Calculated properties

GAM predicts that AuV2(001) (space group C2/m) (slab thickness = 5.9 Å) (remark: doubtful: it includes the strain energy of another functional's geometry) has a surface energy of 1.42 J/m2. r2SCAN meta-GGA predicts that MgNi(10-10) (space group P63/mmc) (slab thickness = 12.9 Å) has a surface energy of 1.55 J/m2.